MgAl₂SnAs₄ [I4̄2m, No. 121] was studied in DFT-HSE06, where its computed least direct gap equals 1.96 eV.